DFT results

LaPb (Pm-3m, #221) (in the unit cell of LaIn) was studied in hybrid DFT (HSE06), where its calculated band gap equals 0.00 eV.

Within mBJ, KNaZn3O4 (Cm, #8) ((001) biaxial strain, ε = +2.25%) is found to have a calculated band gap of 3.12 eV.

Mg4Hg2STe5 (P3m1, #156) (pressure: 2 GPa) was studied in DFT (PBEsol), where its calculated band gap equals 0.00 eV.

V3B2 (P4/mbm, #127) ((001) biaxial strain, ε = +1.6%) was studied in M06-SX, where its calculated band gap equals 0.00 eV. Experimentally, unstrained V3B2 (P4/mbm) has a band gap of 0 eV (metallic, no gap).

Within DFT-LDA, CoNiAg14 (Cmmm, #65) is found to have a calculated band gap of 0.00 eV.

LiVPtZn (F-43m) (on the lattice of LiNbPtZn) was studied in N12 (remark: doubtful: the gap is so narrow that the bands may be crossed or inverted), where its calculated band gap equals 0.03 eV.

Within DFT (PBEsol), CuAl6 (C2/m, #12) (pressure: 10 GPa) is found to have a calculated band gap of 0.00 eV.

LaSnSbO6 (P-31c) was studied in HSE12, where its calculated band gap equals 5.61 eV.

Al7P6Sb (Cm, #8) was studied in GW (G₀W₀@HSE06), where its calculated band gap equals 1.51 eV.

Mg3Se2S (Pm, #6) was studied in hybrid DFT (HSE06), where its calculated band gap equals 3.83 eV.

Within RS-DDH, Rb2K2ZnP2 (R-3m, #166) (+3.6% uniaxial deformation along [1-100]) is found to have a calculated band gap of 1.84 eV.

Within hybrid DFT (HSE06), BaTa2O6 (barium metatantalate) (C2/m, #12) is found to have a calculated band gap of 5.55 eV. Experiment gives BaTa2O6 (orthorhombic) a band gap of 4.1 eV.

Within M05, Cd2TaN3 (C2/m, #12) is found to have a calculated band gap of 2.76 eV.

HfTa2N (Cmc2_1, #36) was studied in DFT (r2SCAN), where its calculated band gap equals 0.00 eV.

BaSrCdLaTe4 (Imma) (Imma order with 100% unlike pairs) was studied in hybrid DFT (HSE06), where its calculated band gap equals 0.00 eV.

Within hybrid DFT (HSE06), In4AlP2Sb3 (Imm2, #44) (in the unit cell of In4AlAs2Sb3) is found to have a calculated band gap of 0.42 eV.

ZrTi4Se10 (P-3m1) was studied in r2SCAN-L, where its calculated band gap equals 0.00 eV.

Within DFT (PBEsol), HoSH (P-6m2, #187) (in the unit cell of HoSeH) is found to have a calculated band gap of 0.00 eV.

Within hybrid DFT (HSE06), CaBi3Fe3TiO12 (R3) is found to have a calculated band gap of 3.07 eV.

Within hybrid DFT (HSE06), TiRh2Al5 (Cm, #8) (-1.6% uniaxial deformation along [001]) is found to have a calculated band gap of 0.00 eV.

Within hybrid DFT (HSE06), MnCuSi (Cm, #8) is found to have a calculated band gap of 0.00 eV.

Within HSEsol, TaFeN4 (P2_12_12, #18) (in the unit cell of FeRuN4) is found to have a calculated band gap of 0.00 eV.

Within vdW-DF2, TaSn2 (P6_422, #181) is found to have a calculated band gap of 0.00 eV.

Within HSE06@PBE, MgPbSSe (P-6m2, #187) (biaxially strained by +1.6% in the (0001) plane, cell otherwise fixed) is found to have a calculated band gap of 1.28 eV.